Simulation summary

CdZn₅Se₄TeS (space group No. 143) / MGGAC / average electron effective mass 0.18 m_e
Ca₂AuO₂Br (space group No. 166) / DFT-LDA / average electron effective mass 0.56 m_e
HgZn₂Se₃ (space group No. 9) / OFR2 / average electron effective mass 0.05 m_e
Cs₂Tl₃I₂Br₃ (space group No. 12) / DFT (PBEsol) / average electron effective mass 0.76 m_e
MgZn₂HgSe₂Te₂ (space group No. 6) / DFT (PBEsol) / average electron effective mass 0.06 m_e
MgCdTe₂ (space group No. 8) / sX-LDA / average electron effective mass 0.13 m_e
AsNbO₄ (space group No. 2) / r²SCAN+D3(BJ) / average electron effective mass 2.29 m_e
Ga₂AlN₂P (space group No. 44) / r²SCAN+SOC / average electron effective mass 0.18 m_e
Sr₂Cu₂In₂Se₃S₃ (space group No. 8) / DFT (r2SCAN) / average electron effective mass 0.20 m_e
TlHF₂ (space group No. 12) / hybrid DFT (HSE06) / average electron effective mass 0.57 m_e
Te₂SeO₇ (space group No. 31), isolated sheet, 2-layer slab / PBEsol+D3 / average electron effective mass 1.50 m_e
strontium pyrotantalate (space group No. 12) / HSE12s+SOC / average electron effective mass 0.56 m_e
phosphonium bromide (space group No. 129), isolated sheet, 3-layer slab / PBEsol+D3(BJ) (remark: doubtful) / average electron effective mass 0.55 m_e
KLi2VO4 (space group I-42m) / DFT (r2SCAN) / average electron effective mass 4.75 m_e
ScPS4 (space group P-1), sheet, 2 layers / r²SCAN+D3(BJ) (remark: doubtful: the result may have an error that comes from the set-up or the analysis) / average electron effective mass 1.23 m_e
NaSr₂Pb₂B₃N₆ (space group No. 69) / DFT (PBEsol) / average electron effective mass 0.49 m_e